r2SCAN run on NbIr3 in Pm-3m, Cd substituting for Ir, 1 in 24 finished: substitution energy = 2.14 eV
r2SCAN run on rock salt ScS, B at the S position, with 3.7% boron finished: density of states within about 0.4 eV of the Fermi level = 0.478 states/eV per atom
r2SCAN run on Ba2Au3Zn4Al in P-4m2, neutral Al vacancy, 40-atom cell finished: mean outward shift of the defect site's first shell of neighbours = 0.014 Å, largest shift of a host atom = 0.113 Å
LDA run on Ga3AlAs2Sb2 in P1, Sn substituting for Ga (site 2 of 3), 1 in 12 (remark: doubtful: it includes the strain energy of another functional's geometry) finished: substitution energy = 1.02 eV
PBEsol run on tetragonal SrMoF6 in I4/m, no. 87, (110) slab, 8.7 Å slab finished: spin polarisation near the Fermi level = 100 %, largest spin moment on one atom = 1.645 μB
r2SCAN run on monoclinic Ta3NbC in C2/m, no. 12, (110) slab, 6.3 Å slab finished: work function = 3.57 eV
PBEsol run on tetragonal Ta3Mo2 in I4/mmm, no. 139, neutral H at an interstitial site, 25-atom supercell, Mo-rich conditions finished: formation energy = -0.38 eV
PBEsol run on trigonal PdAuCuSn2 in P3m1, no. 156 finished: bulk modulus = 113 GPa
PBEsol run on monoclinic CuIn2S2Se2 in C2, no. 5 finished: density of states within about 0.4 eV of the Fermi level = 0.605 states/eV per atom
PET-MAD-S 1.6 (machine-learned potential) run on rhombohedral Rb4ZnP2 in R-3m, no. 166 finished: volume = 38.3 Å³/atom
vdW-DF3-opt2 run on La4GeSb, (001)-oriented slab, thickness: approx. 9 Å, indexing: ordered cell, substitution: P for outermost Sb finished: work function = 3.40 eV
SCAN run on spinel CdAl2O4 finished: volume = 10.5 Å³/atom
r2SCAN run on monoclinic Hg3Zn5Te8 in Cm, no. 8, neutral Zn vacancy (site 1 of 4), 32 atoms per supercell, pure elements as reference finished: formation energy = 2.31 eV
PBEsol run on tetragonal NiAl2O4 in I41/amd, no. 141, P at the Al position, 1-in-8 replacement finished: density of states within about 0.4 eV of the Fermi level = 0.395 states/eV per atom, spin polarisation near the Fermi level = -99.60 %, net spin moment of the cell = 6 μB, largest spin moment on one atom = 1.327 μB
r2SCAN run on YSc4AlN6 in C2/m finished: lattice constant a = 10.04 Å, lattice constant b = 4.552 Å, lattice constant c = 6.381 Å
vdW-DF-cx run on cubic MnRu2Sb in Fm-3m, no. 225, Cr at the Mn position, 1-in-8 replacement (remark: doubtful: it includes the strain energy of another functional's geometry) finished: substitution energy = 0.32 eV